Computed values

r2SCAN meta-GGA run on monoclinic Ti6AlSn (P21/m) finished: magnetization M = 0.00 μB per atom
r2SCAN+rVV10 run on tetragonal MgGa2SnN4 (I-42m) finished: magnetization M = 0.00 μB per atom